a calculation of effective masses (r2SCAN on HSE06's structure, without spin-orbit coupling) gives CsLuS2 [P63/mmc] a hole effective mass in the lightest direction of 0.91 m_e, a m_h* along the heaviest direction of 3.83 m_e, an energy separation to the next band at the valence band maximum of 0.00 eV, a smallest vertical gap to the next band up among states near the conduction band edge of 0.36 eV, a minimum splitting between the top two valence bands near the VBM of 0.00 eV and a larger of the average electron and hole effective masses in r2SCAN of 1.23 m_e.
a calculation of effective masses (r2SCAN on HSE06's structure, without spin-orbit coupling) predicts that rhombohedral ZnGa2GeO6 [R3, No. 146] has a hole effective mass in the lightest direction of 2.73 m_e, a m_h* along the heaviest direction of 4.53 m_e, an energy separation to the next band at the valence band maximum of 0.12 eV, a smallest vertical gap to the next band up among states near the conduction band edge of 3.84 eV and a minimum splitting between the top two valence bands near the VBM of 0.00 eV.